compound & space group & system & functional & CRTA Seebeck coefficient α at a p-type doping level of 10²¹ cm⁻³ and 600 K [μV K⁻¹] & hole conductivity effective mass at p = 10²¹ cm⁻³ and 600 K [m_0] & Fermi surface complexity factor at a hole concentration of 10²¹ cm⁻³ and 600 K & power factor S²σ at optimal hole doping at 600 K for a relaxation time of 10 fs [μW/(cm K²)] & maximum p-type power factor along the best axis at 600 K (τ = 10 fs) [μW/(cm K²)] & peak σS² along the most favourable axis relative to σS² along the least favourable axis at equal p-type doping (600 K) \\
\hline
Ti3Se2S4 & No. 12 & temperature: 600, bands: hse06, doping: 21 & Boltzmann transport at a constant relaxation time (r2SCAN's bands fitted to HSE06's, with spin-orbit coupling) & 43 & 0.47 & 1.9 & 19.5 & 29.2 & 30.1 \\
KNbN2 & R-3m & temperature: 600, bands: hse06, doping: 21 & Boltzmann transport at a constant relaxation time (r2SCAN's bands fitted to HSE06's, with spin-orbit coupling) & 94 & 0.59 & 4.8 & 38.4 & 53.4 & 4.7 \\